DFT results

We ran AM05 on La$_2$FeCoO$_6$ (R$\bar{3}$, no. 148) (remark: doubtful: it includes the strain energy of another functional's geometry) and found that its formation energy is -2.39 eV per atom.
We ran DFT-r2SCAN on Ga2SnTe (I-42d) and found that its formation energy is -0.19 eV per atom.
When La$_4$Ir$_2$Rh (C2/m, no. 12) is calculated with DFT-PBEsol, the formation energy is -0.60 eV per atom.
We ran DFT-HSE06 on Al2Ge2O7 (Fd-3m) and found that its formation energy is -2.05 eV per atom.